## Ca8RhSn2 (C2/m, monoclinic)
DFT-r2SCAN results
average interband contribution to Im(ε) in the 800–2500 nm range: 20